| crystal | space group | system | method | remark | result |
|---|---|---|---|---|---|
| NiTe | R-3m | (0001) surface | RPBE | on (0001), nearest to Te | RPBE activation energy for O2 dissociation from the gas phase 1.44 eV; transition-state energy E_TS for dissociative adsorption of O2 with the RPBE functional 1.44 eV; dissociative chemisorption energy of O2 with fragments on neighbouring sites at the RPBE level 0.39 eV |
| half-Heusler MgCuBi | - | (110) facet | the study of a molecule's splitting in DFT (RPBE, on a path from the gas that only a learned potential relaxed) | on (110) | RPBE activation energy for O2 dissociation from the gas phase 0.00 eV |
| trigonal Er2Pd3In | P-3m1 | (11-20) facet | the study of a molecule's splitting in DFT (RPBE, on a path from the gas that only a learned potential relaxed) | on (11−20) | RPBE activation energy for O2 dissociation from the gas phase 0.00 eV |